First-principles data

We ran r2SCAN+rVV10 on NaAgHfCl6 (space group P-31c) and found that its bulk modulus B is 25 GPa.
We ran r2SCAN+U on rhombohedral gallium chromium vanadium oxide (Ga2CrVO6) (space group R3) and found that its bulk modulus B is 229 GPa.
We ran r2SCAN meta-GGA on CaMg2Au4Zn (space group R-3m) and found that its 450 nm reflectance is 69 %, its 550 nm reflectance is 66 %, its 633 nm reflectance is 69 % and its 650 nm reflectance is 71 %.
When Na3Ca2PuO6 (space group C2/m) is calculated with r2SCAN meta-GGA, the atomic volume is 13.7 Å³/atom.
We ran r2SCAN+rVV10 on orthorhombic LaPTe (space group Pnma) and found that its electron effective mass is 0.88 m0.
When monoclinic lithium iron bromide (LiFe2Br6) (space group C2/c) is calculated with r2SCAN+U+rVV10, the atomic volume is 30.1 Å³/atom.
When orthorhombic strontium iridium germanide (Sr3Ir4Ge4) (space group Immm) is calculated with r2SCAN meta-GGA, the minimum iridium–germanium bond distance d_min is 2.42 Å, the minimum strontium–iridium bond distance d_min is 3.23 Å and the minimum strontium–germanium bond distance d_min is 3.25 Å.
We ran r2SCAN meta-GGA on SrMg2Ag2 (space group I4/mmm) and found that its E_f is -0.17 eV per atom.
When tetragonal chromium beryllium boride (Cr2BeB2) (space group P4/mbm) is calculated with r2SCAN meta-GGA, the plasma frequency ωp is 2.71 eV, the rms electron group velocity at EF is 2.72 ×10⁵ m/s, the figure of merit ρ0λ is 19.3 ×10⁻¹⁶ Ω m², the lowest Drude plasma frequency is 2.58 eV, the plasma frequency along the direction where it is highest is 2.78 eV and the resistivity–mean free path product along the best axis is 18.7 ×10⁻¹⁶ Ω m².
We ran r2SCAN+rVV10 on Y4GaSbTe2 (space group P2/m) and found that its Y 4d orbital occupancy per atom is 2.0, its occupied Y 4d band center relative to the Fermi level is -2.52 eV, its Ga 4s orbital occupancy per atom is 1.2, its occupied Ga 4s band center relative to the Fermi level is -5.84 eV, its Ga 4p orbital occupancy per atom is 2.6 and its occupied Ga 4p band center relative to the Fermi level is -0.97 eV.
We ran r2SCAN meta-GGA on orthorhombic rhodium copper boride (Rh2CuB) (space group Cmcm) and found that its average interband ε₂ between 800 and 2500 nm is 35.
We ran r2SCAN+rVV10 shifted to the HSE06 gap on monoclinic cesium rubidium copper sulfide (CsRbCu2S2) (space group P21/m) and found that its long-wavelength index of refraction is 2.01, its optical permittivity ε_opt is 4.06, its n at 589 nm is 2.17, its birefringence in the long-wavelength limit is 0.401, its 589 nm birefringence is 0.653 and its photon energy at which the direct absorption coefficient reaches 1 μm⁻¹ is 2.65 eV.
We ran r2SCAN+U shifted to the HSE06 gap on Na3Co2SbO6 (space group C2/m) and found that its photon energy at which the direct absorption coefficient reaches 1 μm⁻¹ is 3.97 eV, its computed absorption onset relative to the band gap is 0.98 eV, its photon energy at which the direct absorption coefficient reaches 10 μm⁻¹ is 5.17 eV, its direct absorption coefficient at 589 nm is 0.00 per μm and its ideal PCE at 0.5 μm absorber thickness (direct transitions only) is 0.5 %.
When K2Er2PaS6 (space group C2/m) is calculated with r2SCAN+rVV10, the minimum erbium–sulfur bond distance d_min is 2.72 Å, the minimum protactinium–sulfur bond distance d_min is 2.73 Å and the minimum potassium–sulfur bond distance d_min is 3.18 Å.
We ran r2SCAN meta-GGA on orthorhombic Ca6PtAu5 intermetallic (space group Cmmm) and found that its computed band gap including spin-orbit coupling is 0.00 eV.
We ran r2SCAN meta-GGA on tetragonal vanadium nickel germanide (VNi9Ge2) (space group P4/mmm) and found that its Ge quadrupolar coupling constant CQ (absolute value) is 3.55 MHz and its highest-frequency Ge NQR line is 0.591 MHz.
When SnBiP2 (space group R-3m) is calculated with r2SCAN meta-GGA (remark: metallic, and in good metals electrons carry most of the heat), the B/G is 1.88, the longitudinal wave speed cL is 4.34 km s⁻¹, the vt is 2.42 km s⁻¹, the Debye velocity is 2.70 km s⁻¹, the Debye temperature (ΘD) is 283 K and the κph,min is 0.63 W/(m K).
We ran r2SCAN meta-GGA on Ca2Au3Bi (space group Pmm2) (remark: metallic, and in good metals electrons carry most of the heat) and found that its B/G is 2.72, its longitudinal wave speed cL is 2.94 km s⁻¹, its vt is 1.46 km s⁻¹, its Debye velocity is 1.64 km s⁻¹, its Debye temperature (ΘD) is 169 K and its κph,min is 0.39 W/(m K).
When CsLiPu2Se4 (space group Cmcm) is calculated with r2SCAN+rVV10 shifted to the HSE06 gap, the index of refraction for a-polarized light (589 nm) is 2.46, the refractive index for 589 nm light polarised parallel to the b-axis is 2.47 and the real part of the refractive index for E ∥ c at 589 nm is 2.55.
We ran r2SCAN+rVV10 on monoclinic indium zirconium selenide (In2ZrSe3) (space group P21/m) and found that its me* along b is 0.31 m0, its conduction-band effective mass at 7° from [10−1] is 2.6 m0 and its conduction-band effective mass at 6° from [101] is 7.1 m0.
When tetragonal VMoPt14 intermetallic (space group P4/mmm) is calculated with r2SCAN meta-GGA, the DOS(EF) (with SOC) is 1.02 per eV per atom.
We ran r2SCAN meta-GGA on tetragonal Mg4IrCu intermetallic (space group I422) and found that its Ir 5d orbital occupancy per atom is 8.8, its occupied Ir 5d band center relative to the Fermi level is -2.48 eV, its Cu 3d orbital occupancy per atom is 9.8 and its occupied Cu 3d band center relative to the Fermi level is -3.31 eV.
When triclinic C34H35N3O2 (space group P1) is calculated with r2SCAN+rVV10 shifted to the HSE06 gap, the principal refractive index at 589 nm (27° from b) is 1.64, the RI at 589 nm (vibration direction 12° from a) is 1.82 and the refractive index (589 nm, 39° from c) is 2.03.
We ran r2SCAN meta-GGA on rhombohedral palladium silver antimonide (Pd3AgSb8) (space group R-3) and found that its plasma frequency ωp is 3.17 eV, its rms electron group velocity at EF is 5.18 ×10⁵ m/s, its figure of merit ρ0λ is 26.7 ×10⁻¹⁶ Ω m², its lowest Drude plasma frequency is 3.14 eV, its plasma frequency along the direction where it is highest is 3.24 eV and its resistivity–mean free path product along the best axis is 26.4 ×10⁻¹⁶ Ω m².